At the PBEsol ΔSCF on r2SCAN+rVV10 geometries level, a Si atom (in C4H12NSi; bonded to 2 H and N, and to O of the surface) of the adsorbed product of the step O-H* + SiH2(NEt2)2 → O-SiH2(NEt2)* + HNEt2 on (101) surface of α-cristobalite SiO2 with a single-silanol density of 4.9 nm⁻² (at a coverage of 0.61/nm²) (remark: not checked against measurements; the product may have lower forms) shows a core-level Si 2p3/2 binding-energy shift (relative to Si bonded to 2 H and 2 N in gaseous SiH2(NEt2)2) of 1.25 eV.